AgIn3Sb2Te2 (P-4m2) | GAM | lowest ω_opt(Γ) (< 0 if imaginary) 27.94 cm^-1
Ga2MgS4 (Cmcm) | SevenNet-0 (machine-learned potential) | lowest ω_opt(Γ) (< 0 if imaginary) -101.2 cm^-1
Br6HgInRb (P312) | PET-OMat-S+D3(BJ) (machine-learned potential) | lowest ω_opt(Γ) (< 0 if imaginary) 18.91 cm^-1
Ba2O6SeZn (Fm-3m), under biaxial strain of +2.4% in the (001) plane | vdW-DF3-opt1 | lowest ω_opt(Γ) (< 0 if imaginary) 68.59 cm^-1